Crystal & Symmetry & System & Functional & Volume [Å³/atom] \\
\hline
CdZn2HgSe2Te2 & Cmm2, orthorhombic & - & MACE-MPA-0 (machine-learned potential) & 30.0 \\
cubic perovskite magnesium metastannate & - & - & DFT (PBEsol) & 12.6 \\
trigonal GST-147 & - & (0001)-plane biaxial strain: -0.5% & rev-vdW-DF2 & 31.5 \\
CdPbSTe & R3m, rhombohedral & - & PET-OMat-S (machine-learned potential) & 36.5 \\